Calculated properties

[r²SCAN] ruthenium (space group P6_3/mmc), Ag on Ru's site at the coherent twin boundary on (10-12) (remark: not checked against measurements; the reference site may not be converged): segregation energy (on the tighter site in the fault plane, negative if bound) = 0.119 eV, segregation energy (on the lowest site near the fault, negative if bound) = -0.525 eV